ordered Hf0.5Ti0.5V3 (space group P4mm), 1/1 superlattice; DFT (r2SCAN); enthalpy of formation: 0.06 eV per atom
Al2Ta (space group Pnma); DFT (PBEsol); electronic density of states near the Fermi level (within about 0.4 eV): 0.403 states/eV per atom